Within DFT (r2SCAN), aluminium nitride in #186 (WZ, (0001)[2-1-10] shear loading, other σij = 0) is found to have a modulus of rigidity at low strain of 124 GPa.
Within r2SCAN+rVV10, C in P63/mmc (graphitic structure, in shear on (0001) along [2-1-10], other stresses relaxed) is found to have a modulus of rigidity at low strain of 4.50 GPa.